Simulation summary

MAX-phase V2GaC, point defect Au_V, 1-in-16 replacement | BEEF-vdW | density of states N(E) averaged over approximately EF ± 0.4 eV: 0.628 states/eV per atom